DFT results

RPBE//rev-vdW-DF2 gives the reaction Ru(C2H5)Cp(CO)2* + H* → Ru(C2H5)(CO)2* + CpH* on Ru(10-15) (remark: only an estimate, as no saddle converged) an activation barrier from the separately adsorbed reactants of 1.31 eV.
optB88-vdW//rev-vdW-DF2 predicts that the reaction RhCp(CO)2* + O* → RhCp(CO)* + CO2* on Rh(211) (remark: the same calculation in rev-vdW-DF2 missed its lab check; a bond is so stretched that an adsorbate may be little more than its pieces; the saddle is only one stage's, and another may be higher; the barrier may be far too high, as the path may not begin at the reactant's lowest pose; DFT didn't follow the whole path) has an activation barrier from the separately adsorbed reactants of 1.59 eV.
RPBE//rev-vdW-DF2 gives the reaction Mo((CH3)3CN)2(N(CH3)2)2(NH)* + H* → Mo((CH3)3CN)2(N(CH3)2)(NH)* + HN(CH3)2* on Mo/N-terminated β-Mo2N(001) an activation barrier from the separately adsorbed reactants of 1.52 eV.
r2SCAN+rVV10//rev-vdW-DF2 predicts that the reaction acac* + HI* → Hacac* + I* on Mo(110) (Hacac: acetylacetone (enol), acac: acetylacetonate) (remark: the same calculation in rev-vdW-DF2 missed its lab check) has an activation barrier from the separately adsorbed reactants of 0.09 eV.
rev-vdW-DF2 predicts that the surface step TaI2* + H* ⟶ TaI* + HI* on TaSi2(10-12) terminated by Si (remark: this method missed its lab check; the surface itself rearranges) has an activation barrier from the separately adsorbed reactants of 1.66 eV.
rev-vdW-DF2 gives the Langmuir–Hinshelwood step Al(CH3CH(CH2)CH3)3* + TiI4* → Al(CH3CH(CH2)CH3)3I* + TiI3* on the Al-terminated Al3Ti(110) slab (remark: this method missed its lab check) an activation barrier from the separately adsorbed reactants of 0.26 eV.
r2SCAN+rVV10//rev-vdW-DF2 gives the reaction cyclo[C(CH2)CHCHCHCH]* + O* → cyclo[C(CH)CHCHCHCH]* + OH* on Ir(211) (remark: the same calculation in rev-vdW-DF2 missed its lab check) an activation barrier from the separately adsorbed reactants of 1.76 eV.
RPBE//rev-vdW-DF2 gives the Rh(CH3)Cl2* + H* → RhCl2* + CH4* step on the (110) surface of RhAl with mixed Al/Rh termination an activation barrier from the separately adsorbed reactants of 0.76 eV.